DFT results

InAl3As3P (space group Pm); r²SCAN; ⟨dNN⟩ (P site, 4-fold coordination) 2.423 angstrom